Calculated properties

YbGa4 (I4/mmm) by DFT (r2SCAN) -> real permittivity ε′ at 633 nm 5.3, ε2 at 633 nm 27
Hf₄NbN₅ (#87) by DFT (r2SCAN) -> real permittivity ε′ at 633 nm -22, ε2 at 633 nm 11
Sc₃Mg (#71) by DFT (r2SCAN) -> real permittivity ε′ at 633 nm -7.1, ε2 at 633 nm 18
CaHfNi2Al4 (Amm2) by DFT (r2SCAN) -> real permittivity ε′ at 633 nm 2.0, ε2 at 633 nm 22
NbMn₄Ir (#216) by DFT (r2SCAN) -> real permittivity ε′ at 633 nm 0.58, ε2 at 633 nm 35
h-ZrRuP (P-62m) by DFT (r2SCAN) -> real permittivity ε′ at 633 nm 13, ε2 at 633 nm 20
ZrCoAl₃ (#62) by DFT (r2SCAN) -> real permittivity ε′ at 633 nm 5.0, ε2 at 633 nm 17
anti-ThCr2Si2-type Er2BiO2 (I4/mmm) by DFT (r2SCAN) -> real permittivity ε′ at 633 nm -0.07, ε2 at 633 nm 0.49
MnPt2Zn (I4/mmm) by DFT (r2SCAN) -> real permittivity ε′ at 633 nm 2.1, ε2 at 633 nm 28
CrMn₂AlC (#123) by DFT (r2SCAN) -> real permittivity ε′ at 633 nm 3.3, ε2 at 633 nm 17
MgZr2Zn6 (P6/mmm) by DFT (r2SCAN) -> real permittivity ε′ at 633 nm -1.8, ε2 at 633 nm 20
SrLa₄Y₃Se₈ (#166) by r²SCAN+rVV10 -> real permittivity ε′ at 633 nm -1.6, ε2 at 633 nm 3.1